Computed values

According to HSE06@PBE, tetragonal silicon disulfide(1 1 0) surface (thickness t = 14.0 Å) has an electron affinity (EA) of 3.94 eV.

At the rev-vdW-DF2 level, an atomically thin sheet of monoclinic Sn3PtSe8 [#12] (2-layer slab) shows an electron affinity (EA) of 5.16 eV.

At the GGA-PBEsol level, trigonal ordered In0.5Ga0.5As0.5Sb0.5(11-20) surface [#156] (thickness t = 4.3 Å) shows an electron affinity (EA) of 3.83 eV.

According to GGA-PBEsol, the (0 0 1) surface plane of orthorhombic CdCl2 (cadmium chloride) [#58] (thickness t = 3.9 Å) has an electron affinity (EA) of 4.40 eV.

Experiment gives GaSe (phase not stated) an electron affinity of 3.35 eV. According to PBE+D3, an atomically thin sheet of β-gallium selenide [#194] (1L) has an electron affinity (EA) of 3.78 eV.

When CdSe (wurtzite, P63mc) is measured, the electron affinity is 4.95 eV (300 K). At the PBE+D3(BJ) level, wurtzite cadmium selenide(10-10) surface (thickness t = 11.2 Å) shows an electron affinity (EA) of 4.34 eV.

At the HSE level, the (11-20) surface of Al2AsSb [R3m] (4.2 Å film) shows an electron affinity (EA) of 3.49 eV.

At the GGA-PBE level, rhombohedral ordered Sr0.25Ca0.75O(11-20) surface [#166] (thickness t = 8.6 Å) shows an electron affinity (EA) of 1.27 eV.

According to AM05, the (0 0 1) surface plane of niningerite (magnesium sulfide) (thickness t = 15.5 Å) has an electron affinity (EA) of 2.61 eV.

According to GGA-PBEsol, a neutral V_Te center (next to 2 Bi and 1 Sb) in a sheet of BiSbTe3 (20-atom supercell) (remark: doubtful) has an electron affinity (EA) of 4.34 eV.

According to HSE, orthorhombic Cd3SSeTe(1 0 0) surface [#44] (thickness t = 8.9 Å) has an electron affinity (EA) of 3.98 eV.

According to LDA, an atomically thin sheet of rhombohedral InSbSeTe2 [#160] (1L) has an electron affinity (EA) of 5.04 eV.

At the GGA-PBEsol level, monoclinic ordered In0.75Ga0.25P(0 1 0) surface [#8] (thickness t = 4.1 Å) shows an electron affinity (EA) of 3.70 eV.

At the HSE06@PBE level, orthorhombic HfSnS4(1 1 0) surface [#74] (thickness t = 7.7 Å) shows an electron affinity (EA) of 4.94 eV.

According to HSE06@PBE, a neutral W_S center in a sheet of WS2 (tungsten disulfide) (36-atom supercell) (remark: doubtful) has an electron affinity (EA) of 4.11 eV.

According to GGA-PBEsol, α-tellurium dioxide(0 0 1) surface (thickness t = 5.6 Å) has an electron affinity (EA) of 4.80 eV.

In experiments on SbNa3 (P63/mmc), the electron affinity is 2.1 eV. At the HSE06@PBE level, the (110) surface of cubic SbNa3 [Fm-3m] (10.7 Å film) shows an electron affinity (EA) of 2.80 eV.

According to r²SCAN, the (110) surface of Sn2GeSi [C2/m] (18.3 Å film, hydrogen-capped) has an electron affinity (EA) of 4.16 eV.

According to HSE06@PBE, the (100) surface of KO3Cl [Pnma] (20.7 Å film) has an electron affinity (EA) of 0.73 eV.

According to r2SCAN+D3(BJ), an atomically thin sheet of rhombohedral Sb2SeTe2 [#160] (1L) (remark: doubtful) has an electron affinity (EA) of 4.09 eV.

At the HSE06@PBE level, the (110) surface of SiSn [F-43m] (6.4 Å film, hydrogen-capped) shows an electron affinity (EA) of 3.03 eV.

According to HSE06@PBE, alpha-quartz germanium dioxide(0001) surface (thickness t = 11.4 Å) has an electron affinity (EA) of 4.25 eV.

According to LDA, cubic SnOS(0 0 1) surface [#198] (thickness t = 8.6 Å) has an electron affinity (EA) of 5.50 eV.

According to HSE06@PBE, cubic NaLiSe(1 1 0) surface [#216] (thickness t = 18.4 Å) (remark: doubtful: the cells may differ in a second way, such as a distortion that only some of them made, so their differences needn't come from the stated change) has an electron affinity (EA) of 1.99 eV.

At the GGA-PBEsol level, an atomically thin sheet of ordered InTe0.5S0.5 (remark: doubtful) shows an electron affinity (EA) of 4.04 eV.

At the HSE06+D3(BJ) level, a sheet of Sb2TeS2 shows an electron affinity (EA) of 4.25 eV.

At the GGA-PBEsol level, orthorhombic ordered Ge0.5Si0.5O2(1 0 0) surface [#31] (thickness t = 8.3 Å) shows an electron affinity (EA) of 5.71 eV.

According to GGA-PBEsol, the (010) surface of Ti2N2O [Cmc21] (12.0 Å film) has an electron affinity (EA) of 2.64 eV.

At the GGA-PBE level, wurtzite magnesium telluride(10-10) surface [#186] (thickness t = 12.0 Å) shows an electron affinity (EA) of 3.40 eV.

At the PBE+D3 level, tetragonal ordered MgSn0.5Si0.5N2(1 0 0) surface [#82] (thickness t = 9.4 Å) shows an electron affinity (EA) of 5.11 eV.

At the LDA level, a (10-10)-oriented slab of GaAs (gallium arsenide) (approximately 10 Å thick) shows an electron affinity (EA) of 4.14 eV.

At the LDA level, an atomically thin sheet of β-gallium(II) sulfide [#194] (2-layer slab) shows an electron affinity (EA) of 4.16 eV.